Computed values

Within r2SCAN, cubic CrPTe (space group P2_13, #198) is found to have an electrons per atom (filled shells, Cr 3d) of 4.8, a band centre from the valence band top (filled shells, Cr 3d) of -1.89 eV, an electrons per atom (filled shells, P 3p) of 3.8, a band centre from the valence band top (filled shells, P 3p) of -2.67 eV, an electrons per atom (filled shells, Te 5s) of 1.8 and a band centre from the valence band top (filled shells, Te 5s) of -11.35 eV.

cubic FeNiAl2 (space group Fm-3m, #225) was studied in r2SCAN, where its reflectance (450 nm) equals 43 %, its reflectance (550 nm) equals 51 %, its reflectance (633 nm) equals 62 % and its reflectance (650 nm) equals 62 %.

Within r2SCAN, monoclinic Yb2RhOsO6 (space group C2/m, #12) is found to have a states at the Fermi level per eV per atom of its element (Yb 5d) of 0.043, a states at the Fermi level per eV per atom of its element (Yb 4f) of 3.55, a states at the Fermi level per eV per atom of its element (Rh 4d) of 0.25, a states at the Fermi level per eV per atom of its element (Os 5d) of 0.86 and a states at the Fermi level per eV per atom of its element (O 2p) of 0.095.

hexagonal SrZnGe (space group P6_3/mmc, #194) was studied in r2SCAN, where its interband ε2 (3 eV) equals 8.4 and its interband ε2 (5 eV) equals 6.1.

Within r2SCAN, trigonal Li14Cd2O9 (space group P-3, #147) is found to have a volume of 10 Å³ per atom.

CaLaCuAg (space group F-43m) was studied in r2SCAN, where its mean Bader basin volume (Ca) equals 14.9 Å³, its mean Bader basin volume (La) equals 24.9 Å³, its mean Bader basin volume (Cu) equals 27.9 Å³ and its mean Bader basin volume (Ag) equals 31.5 Å³.

Within r2SCAN+U+rVV10, Rb2NiBr5 (space group I4mm) is found to have a formation energy of -1.2 eV per atom.

Within r2SCAN+U, monoclinic Fe3(PO4)4 (space group P2_1/c, #14) is found to have a volume of 12 Å³ per atom.

Within r2SCAN, orthorhombic Mn5Ga3 (space group Cmmm, #65) is found to have an elastic constant (C11) of 94.5 GPa, an elastic constant (C12) of 65.5 GPa, an elastic constant (C13) of 60.8 GPa, an elastic constant (C22) of 143 GPa, an elastic constant (C23) of 37.7 GPa and an elastic constant (C33) of 138 GPa.

monoclinic CsK2CuF6 (space group P2_1/c, #14) was studied in r2SCAN, where its electrons per atom (filled shells, Cs 5p) equals 5.9, its band centre from the valence band top (filled shells, Cs 5p) equals -5.47 eV, its electrons per atom (filled shells, K 3p) equals 6.0, its band centre from the valence band top (filled shells, K 3p) equals -10.22 eV, its electrons per atom (filled shells, Cu 3d) equals 8.7 and its band centre from the valence band top (filled shells, Cu 3d) equals -2.96 eV.

Within r2SCAN, orthorhombic K3RuH7 (space group Fmm2, #42) is found to have a mean Bader basin volume (K) of 21.3 Å³, a mean Bader basin volume (Ru) of 17.5 Å³ and a mean Bader basin volume (H) of 9.8 Å³.

Within r2SCAN, orthorhombic Y3Pt2Zn9 (space group Immm, #71) is found to have an absorption of a small sphere in water (400 to 700 nm) of 22 μm²/μm³ and an absorption of a small sphere in water (700 to 1350 nm) of 4.2 μm²/μm³.

Within r2SCAN, orthorhombic Zr2AuO (space group Cmcm, #63) is found to have a mean Bader charge (Zr) of 1.46 e, a mean Bader charge (Au) of -1.39 e and a mean Bader charge (O) of -1.53 e.

Within r2SCAN, Nd6N3S4Cl (space group Pnma) is found to have a mean Bader basin volume (Nd) of 19.4 Å³, a mean Bader basin volume (N) of 18.4 Å³, a mean Bader basin volume (S) of 29.4 Å³ and a mean Bader basin volume (Cl) of 26.2 Å³.

tetragonal AuTl2 (space group I4/mcm, #140) was studied in r2SCAN, where its bulk modulus equals 46 GPa.

Ba2AgTeO6 (space group Fm-3m) was studied in r2SCAN, where its mean Bader charge (Ag) equals 1.07 e, its mean Bader charge (Ba) equals 1.62 e, its mean Bader charge (Te) equals 3.31 e and its mean Bader charge (O) equals -1.27 e.

monoclinic C10H6N2S2 (space group C2/c, #15) was studied in r2SCAN + SOC, where its r2SCAN gap with the coupling equals 1.69 eV.

tetragonal TiTa4Nb4 (space group I4/mmm, #139) was studied in r2SCAN, where its nearest neighbours (Ta–Nb) equals 2.85 Å and its nearest neighbours (Ti–Ta) equals 2.86 Å.

Ba3PN (space group P63/mmc) was studied in r2SCAN+rVV10 shifted to the HSE06 gap, where its refractive index at 589 nm (across c) equals 3.53 and its refractive index at 589 nm (along c) equals 3.44.

BaSrCa2In4 (space group R-3m) was studied in r2SCAN, where its shear modulus equals 17.9 GPa, its Young's modulus equals 45.2 GPa, its Poisson ratio equals 0.26, its density equals 4.93 g/cm³, its hydrostatic bulk modulus equals 32.1 GPa and its universal anisotropy index equals 0.98.

orthorhombic EuGe2 (space group Cmmm, #65) was studied in r2SCAN, where its states at the Fermi level equals 0.45 per eV per atom.

Within r2SCAN, orthorhombic ScHfPt (space group Pnma, #62) is found to have a reflectance (450 nm) of 40 %, a reflectance (550 nm) of 46 %, a reflectance (633 nm) of 48 % and a reflectance (650 nm) of 48 %.

C12H15ClN2O5 (space group P-1) was studied in r2SCAN+rVV10, where its electron mass (at 15° from [1−1−1]) equals 15 m_e and its electron mass (at 22° from a) equals 20 m_e.

Within r2SCAN+U+rVV10, trigonal Fe(CO3)2 (space group P-3, #147) is found to have a field gradient Vzz (Fe) of 0.61 ×10²¹ V/m², a field gradient's asymmetry (Fe) of 0.11, a field gradient Vzz (C) of 2.81 ×10²¹ V/m², a field gradient's asymmetry (C) of 0.00, a field gradient Vzz (O) of 10.2 ×10²¹ V/m² and a field gradient's asymmetry (O) of 0.34.

triclinic NiCr2V3(PO4)6 (space group P1, #1) was studied in r2SCAN+U shifted to the HSE06 gap, where its refractive index at long wavelengths equals 1.90, its electronic permittivity equals 3.61, its refractive index at 589 nm equals 1.87, its birefringence at long wavelengths equals 0.027, its birefringence at 589 nm equals 0.318 and its onset of direct absorption at 1 per μm equals 1.79 eV.

Within r2SCAN+rVV10, tetragonal Rb2NaNbTe4 (space group I-42m, #121) is found to have a mean Bader charge (Rb) of 0.79 e, a mean Bader charge (Na) of 0.85 e, a mean Bader charge (Nb) of 1.38 e and a mean Bader charge (Te) of -0.95 e.

Within r2SCAN, tetragonal Ca2Pt4P3 (space group I-4m2, #119) is found to have a unscreened plasma energy of free electrons of 3.03 eV, a least unscreened plasma energy over polarisations of 1.95 eV, a sunlight absorbed by an opaque piece of 50 %, a daylight through a 10 nm film of 34 % and a mean interband ε2 from 800 to 2500 nm of 21.

Within r2SCAN+rVV10, orthorhombic SrPdSnSb (space group Cmcm, #63) is found to have a mean Bader basin volume (Sr) of 20.2 Å³, a mean Bader basin volume (Pd) of 24.2 Å³, a mean Bader basin volume (Sn) of 24.4 Å³ and a mean Bader basin volume (Sb) of 35.5 Å³.

The 119Sn Mössbauer spectrum of monoclinic BaMg3Sn2 (space group C2/m, #12) was studied in r2SCAN, where its mean isomer shift against CaSnO3 or SnO2 equals 1.95 mm/s.

Within r2SCAN+rVV10, C7H6BrNO (space group P21/c) is found to have a quadrupole coupling size (N) of 5.19 MHz, a highest NQR line (N) of 4.79 MHz, a field gradient Vzz (Br) of 73.3 ×10²¹ V/m², a field gradient's asymmetry (Br) of 0.11, a quadrupole coupling size (Br) of 547 MHz and a highest NQR line (Br) of 274 MHz.

trigonal PbUNbO6 (space group P-31c, #163) was studied in r2SCAN+U, where its calculated least direct gap equals 2.08 eV and its calculated band gap with spin-orbit coupling equals 1.78 eV.

Within r2SCAN, rhombohedral Sc2Co3Si (space group R-3m, #166) is found to have a plasma frequency of 3.54 eV, a rms Fermi velocity of 3.47 ×10⁵ m/s, a resistivity times mean free path of 16.7 ×10⁻¹⁶ Ω m², a lowest plasma frequency of 2.98 eV, a highest plasma frequency of 4.45 eV and a resistivity times mean free path along best axis of 12.4 ×10⁻¹⁶ Ω m².